* monoclinic Ga2AlAsSb2 (P2, #3), point defect P(Sb) (site 3 of 3), on 1 of 8 sublattice sites: DFT-HSE06 calculated maximum gap around the Fermi energy 1.114 eV, calculated energy of the lowest unoccupied state relative to the highest occupied state 1.114 eV
* trigonal Hf2SnS5Se (P3m1, #156), point defect P(Se), on 1 of 4 sublattice sites: HSE06+D3(BJ) (remark: doubtful) calculated maximum gap around the Fermi energy 0.844 eV, net spin magnetic moment per cell 0.000 Bohr magnetons, highest spin magnetic moment among all atomic sites 0.000 Bohr magnetons